Calculated properties

perturbation theory (r²SCAN) run on As2 Cd1 in Aea2, temperature: 300, bands: hse06, carriers: holes, doping: 19 finished: high-frequency dielectric constant used as input to AMSET = 10.6
r2SCAN meta-GGA run on Sc1 Tc4 Zr1 in F-43m finished: magnetic moment per atom = 0.00 μ_B/atom
r²SCAN+rVV10 run on Be1 I4 Sr1 in I4_1/a finished: crystallographic density D_x = 4.72 g/cc, decomposition energy (negative if stable) = 57 meV per atom, cohesive energy = 3.16 eV per atom
r2SCAN meta-GGA run on Ge1 In3 O6 in Ia-3 finished: bulk elastic modulus = 151 GPa
r2SCAN meta-GGA run on Ba1 Mg1 O6 Te2 in Pnma finished: E_form = -1.97 eV per atom
r2SCAN meta-GGA run on Se1 Zn1 finished: crystallographic density D_x = 5.27 g/cc, decomposition energy (negative if stable) = -527 meV per atom, cohesive energy = 2.85 eV per atom [observed: density 5.27 g/cm³ (Irtran 4), cohesive energy 2.58 eV per atom (heats of formation)]
HSEsol run on pyrite-type MgTe2 finished: electronic dielectric constant = 8.57, wavenumber of the lowest optical phonon at the Γ point = 60 cm⁻¹, highest phonon frequency at Γ with the non-analytical term correction = 259 cm⁻¹
r²SCAN+rVV10 run on Al3 In1 Sb4 in P-43m, (100) slab finished: E_surf = 0.93 J/m²